formula; space group; system; method; remark; result
Ge-O bond breaking by OH⁻(aq) in GeO2 modeled as a GeCl2(OH)-OGeH3 cluster; -; 3 further explicit waters, etchant at 1 mol/L, associative path; ωB97M-V/C-PCM//B3LYP-D4; this method missed its lab check; "Gibbs free energy of the third intermediate (adduct) relative to the separated reactants at 25 °C -56.5 kJ/mol; ΔG‡ of TS4 (Ge–O bond scission) measured from the separated reactants at 25 °C -45.8 kJ/mol; Gibbs energy ΔG of the post-reactive complex relative to the reactants at infinite separation (25 °C) -77.1 kJ/mol"
bare (111)-oriented copper surface; -; ordered monolayer of the phosphonic acid C8H19O3P (R-PO(OH)2 → RPO3* + H2, R = octyl); BEEF-vdW on rev-vdW-DF2 geometries; "not checked against measurements; a small difference, which magnifies errors"; energy change per molecule added on taking the packing density from 3.64 to 4.55 per nm² (negative if energy is released) -2.1 eV
a-InGaZnO4 cooled at a rate of 3 × 10¹² K/s; -; In atom (bonded to 6 O at 2.10 to 2.37 Å), defect-free, quenched sample 3; DFT (r2SCAN); "such values missed their lab check, which had only other elements; a learned potential made the glass"; "C_Q(¹¹⁵In) 176 MHz; η (EFG) 0.58"
gas-phase reaction NbF4(NiPr2) → NbF4 + NiPr2; -; -; ωB97M-V//PBE0-D3(BJ); not checked against measurements; "DH_298 (bond dissociation enthalpy) 295.4 kJ/mol; Δ_rG (298 K, 1 bar) 236 kJ/mol; Δ_rG (500 K, 1 bar) 195 kJ/mol; Δ_rG (700 K, 1 bar) 154 kJ/mol"
hexagonal HfRuSi; P-62m; r2SCAN structure; r²SCAN + spin-orbit coupling + Boltzmann transport with a constant mean free path; not checked against measurements; "[ρ(B) − ρ(0)]/ρ(0) (orbital, B ⊥ J, mean of three axes, Bλ = 100 T nm) 1.7 %; [ρ(B) − ρ(0)]/ρ(0) (orbital, B ⊥ J, mean of three axes, Bλ = 1000 T nm) 60 %; orbital magnetoresistance with field parallel to current (average of three axes, B times mean free path = 100 T nm) 0.64 %; orbital magnetoresistance with field parallel to current (average of three axes, B times mean free path = 1000 T nm) 13 %"
otherwise Cl-covered Si(001)-2×1 with rebonded SB steps; -; reaction CH3* + H* → CH4(g) (recombinative desorption) at two neighbouring rebonded atoms at a step's foot (Si-CH3 and Ge-H), 4.73 nm² cell; HSE06-D3(BJ)//r²SCAN+rVV10; not checked against measurements; "overall reaction energy, products separated 1.90 eV; energy of reaction to the adsorbed products (desorption not included) 1.67 eV; desorption energy of the gaseous product 0.23 eV"
wurtzite AlN with La on 25% of the cation sites, with the dopants filling adjacent basal planes in turn; -; stress-free, Al36La12N48 cell; r²SCAN+rVV10; the cell is held, and may deform if free; "mean Z* of La normal to the c axis 4.39 e; mean Z*_zz of La (z ∥ c) 2.73 e; mean Z* of Al normal to the c axis 2.54 e; mean Z*_zz of Al (z ∥ c) 3.09 e; mean Z* of N normal to the c axis -3.00 e; mean Z*_zz of N (z ∥ c) -3.00 e"
rutile-phase TiO2 containing 1 Al and 1 Ta in place of Ti atoms per 8 formula units; -; lowest arrangement found, (001) film at -2% biaxial strain, space group Cm, the ideal rutile cell's axes a ≤ b; DFT (LDA); "not checked against measurements; the cell is polar, so this may be a frozen ferroelectric's response; undoped rutile TiO2 comes out much too soft; includes local shifts around the defects"; ionic polarization calculated from formal charges 6.1 μC cm⁻²
MeOH adsorbed on bare monoclinic HfO2(001); -; coverage 0.95 per nm², intact; r²SCAN+rVV10; "the surface is metastable, as it has a lower form; at best metastable, as a reacted form is lower in r2SCAN+rVV10"; "net charge of the adsorbed species by Bader partitioning 0.02 e; E_vac(after adsorption) − E_vac(before adsorption) -0.74 eV"
HfO2 in the tetragonal P42/nmc structure with Sb replacing 18.8% of the cations, charge-balanced by vacancies on 4.69% of the O sites; -; stress-free, one quasi-random Hf26Sb6O61 cell; r²SCAN+rVV10; "this method missed its lab check; the tetragonal cell is distorted, and is tetragonal only on average"; "mean static dielectric constant at fixed strain 28.7; lowest eigenvalue of the clamped static dielectric tensor 22.7; intermediate principal clamped static permittivity ε^S 30.2; largest principal static relative permittivity ε^S 33.1"
amorphous SiO2 surface bearing 4.1 OH groups per nm²; -; "reaction [C2H3O2]* + TiCl4 → Cl* + [C2H3O2]TiCl3 at a full inhibitor layer of acetic acid (bound by AcOH + OH* → C2H3O2* + H2O; 3.4 per nm²), 1.45 nm² cell, gas at 10 Pa"; transition-state theory on ωB97M-V//r²SCAN+rVV10; "not checked against measurements; an unconfirmed saddle; one patch of a glass that a learned potential made; the separated products may be too high; the slab has a lower form; with estimated vibrations"; "log10 of the net turnover frequency in s⁻¹ at 150 °C, neglecting competing reactions -6.3; log10 of the net turnover frequency in s⁻¹ at 250 °C, neglecting competing reactions -5.2; log10 of the net turnover frequency in s⁻¹ at 350 °C, neglecting competing reactions -4.4"
gas-phase reaction GaMe2(acac) → GaMe(acac) + Me; -; acac: acetylacetonato; a collision-limit estimate on r²SCAN-D4//PBE0-D3(BJ); not checked against measurements; "upper bound on log10(k∞/s⁻¹) at 200 °C -15.0; upper bound on log10(k∞/s⁻¹) at 300 °C -9.2; upper bound on log10(k∞/s⁻¹) at 400 °C -5.0"
the aqueous cleavage of the Si-N bond of SiF3-NHSiH3 (a cluster model of silicon nitride) by water (helped by H3PO4); -; 3 further explicit waters, etchant at 1 mol/L, associative path; PBE0-D3(BJ)/SMD//B3LYP-D4; this method missed its lab check; "ΔG(separated reactants → reactant complex) at 25 °C 14.5 kJ/mol; ΔG(INT1, adduct) at 25 °C relative to separated reactants 9.0 kJ/mol; Gibbs free energy change from the isolated reactants to the second transition state (involving 2 H transfers) at 25 °C 27.1 kJ/mol; relative free energy at 25 °C of the adduct formed as the second intermediate, with the sum of the isolated reactants set to zero -16.7 kJ/mol; Gibbs energy ΔG of transition state 3 (silicon–oxygen bond formation) at 25 °C with respect to the reactants at infinite separation 6.5 kJ/mol; Gibbs free energy of the third intermediate (adduct) relative to the separated reactants at 25 °C -21.6 kJ/mol"
adsorbed Cu cluster of size n = 4 on Mo(110); -; lowest form found, unreacted with the surface; r²SCAN+rVV10; this method missed its lab check; "energy gain per atom on clustering of isolated adatoms (positive if clustering is favorable) 0.27 eV; ΔE for detaching one adatom to infinite separation on the surface 0.46 eV; excess energy per atom relative to the bulk metal 0.11 eV; E_b/n relative to isolated gas-phase atoms (positive = bound) 4.02 eV; fragmentation energy into adsorbed clusters of 2 and 2 atoms 0.53 eV"
the aqueous cleavage of the Al-O bond of Al(OH)2(H2O)-OSi(OH)3 (a cluster model of a silicate of Al) by HBr; -; 3 further explicit waters, etchant at 1 mol/L, its parts already together, a path on which the metal first binds the new group; ωB97M-V/SMD//B3LYP-D4; "this method missed its lab check; the change with temperature is unreliable; the metal has fewer neighbors than in many solids, so may react far more easily than its film; the metal may hold too few waters; ωB97M-V's barriers on metals are below measured ones; forms with a further bridge, which can be much lower, were left out"; "largest free energy barrier at 80 °C measured from the reactants or any preceding minimum 60.5 kJ/mol; log₁₀(k_TST/s⁻¹) per bond (80 °C, [preassociated etchant] = 1 M) 3.9"
adsorbate-free Mo(110) against non-crystalline Si3N4 with 4.3 NH2 and 4.3 NH per square nanometre; -; "initial uptake of Mo(CO)6 after the inhibitor (dimethylamino)trimethylsilane (100 Pa; a full layer wherever it stays), precursor at 10 Pa"; transition-state theory on r²SCAN+rVV10 (no better than guessing on published processes); "this method missed its lab check on sticking probabilities; first steps on ideal surfaces, not a film's selectivity; one patch of a glass that a learned potential made; the slab has a lower form; this approach missed its lab check on selectivity; uptake on Mo(110) is rough"; "log10 of the ratio of the uptake rate on Mo(110) to that on Si3N4 at 150 °C 2.7; log10 of the ratio of the uptake rate on Mo(110) to that on Si3N4 at 250 °C 1.9; log10 of the ratio of the uptake rate on Mo(110) to that on Si3N4 at 350 °C 1.4"
cubic Laves phase LaNi2; -; r2SCAN structure; hybrid DFT (HSE06); -; ρ₀λ figure of merit in the constant-mean-free-path approximation 15.7 ×10⁻¹⁶ Ω m²
hydrogen impurity at the CSL Σ9 (114)[1-10] symmetric tilt boundary in fcc iridium; -; one solute atom per 1.25 nm²; DFT (r2SCAN); this method missed its lab check; lowest segregation energy, referenced to an interstitial site in bulk Ir (negative values favour segregation) -0.80 eV
single substitutional Cu impurity in the surface plane of Nb(110); -; -; rev-vdW-DF2; -; "h_Cu above the clean-surface top atomic plane -0.13 Å; deviation of the copper atom from the regular lattice position 0.13 Å; d_min(Cu–Nb) 2.67 Å; Bader charge on Cu -0.67 e; largest atomic displacement in the host lattice 0.09 Å"
unsupported (-101) nanosheet comprising 8 cationic layers of m-Hf0.5Zr0.5O2 (P21/c); -; Hf and Zr in alternate planes, with 3 × (O replaced by 2 F) on each face per 35 Å² cell; one-shot HSE06 on r²SCAN+rVV10 orbitals and geometries; "this method missed its lab check; the k-mesh can miss a band edge"; IE from the bulk valence band edge (two-face mean) 9.16 eV
gaseous WCp2; -; name: bis(cyclopentadienyl)tungsten; binary-encounter-Bethe (BEB) theory on Hartree-Fock orbitals with an ωB97M-V threshold; "not checked against measurements; Hartree-Fock's electronic state may differ from DFT's"; "maximum total electron-impact ionization cross section 28.1 Å²; position of the maximum in the electron ionisation cross-section 70 eV"
a free-standing (001) film of 8 cation layers cut from β (C2/m) Ga2O3; -; indexed on a 12.2 × 3.0 × 5.8 Å cell, bare; r²SCAN+rVV10; "not checked against measurements; the k-mesh can miss a band edge"; "average ionization potential of the two surfaces 8.35 eV; electron affinity E_vac − E_C (avg. of both sides) 6.57 eV; calculated electronic band gap (counting any surface states) 1.8 eV"
gaseous GeF4(NMe3)⁺; -; doublet, in loosely held pieces, cation of: tetrafluoro(trimethylamine)germanium; ωB97X-D3(BJ); -; "smallest Ge–F separation 1.688 Å; r(Ge-N) 4.623 Å"
antipolar orthorhombic (Pbca) ZrO2 with Ce on 6.25% of the cation sites; -; clamped to the polar phase's (001) plane at -2% biaxial strain, in its own lowest orientation, one quasi-random Zr30Ce2O64 cell; r²SCAN+rVV10; not checked against measurements; "smallest of the three pseudocubic lattice parameters 4.986 Å; intermediate pseudocubic lattice parameter 5.183 Å; max(a_pc, b_pc, c_pc) 5.285 Å"